Calculated properties

Calculations on Mo2Ta3W2(010) surface (P-1) (11.9 Å film) with GGA-PBEsol yield a surface energy of 3.44 J/m².
With r²SCAN, we obtain for Cu9NiPt2(0001) surface (P-3m1) (18.8 Å film) a surface energy of 1.52 J/m².
With HSE, we obtain for Cu2FePt(110) surface (P4mm) (5.7 Å film) (remark: doubtful: it includes the strain energy of another functional's geometry) a surface energy of 1.69 J/m².
With HSE, we obtain for the (001) surface of Pd4Ag5 (I4/mmm) (7.9 Å film) (remark: doubtful: it includes the strain energy of another functional's geometry) a surface energy of 1.15 J/m².
Calculations on N4Nb2TaV(11-20) surface (P3m1) (5.8 Å film) with r²SCAN yield a surface energy of 2.97 J/m².
With DFT-LDA, we obtain for GeO4Ti(100) surface (C2/m) (9.3 Å film) (remark: doubtful: it includes the strain energy of another functional's geometry) a surface energy of 1.47 J/m².
With GAM, we obtain for Sn2Ti(010) surface (Fddd) (7.3 Å film) (remark: doubtful: it includes the strain energy of another functional's geometry) a surface energy of 1.07 J/m².
Calculations on GaLa2Rh(010) surface (P2_1/m) (5.9 Å film) with PET-OMAD-S (machine-learned potential) yield a surface energy of 0.85 J/m².
Calculations on B2TiW(010) surface (Pmc2_1) (4.5 Å film) with HSE (remark: doubtful: it includes the strain energy of another functional's geometry) yield a surface energy of 4.22 J/m².
Calculations on AsIRa2(11-20) surface (R-3m) (9.8 Å film) with GGA-PBEsol yield a surface energy of 0.49 J/m².
Calculations on AgBO4Zn2(100) surface (I-42m) (9.5 Å film) with GGA-PBEsol yield a surface energy of 1.44 J/m².
With SG4, we obtain for the (010) surface of Zn2SeTe (Cm) (6.2 Å film) (remark: doubtful: it includes the strain energy of another functional's geometry) a surface energy of 0.33 J/m².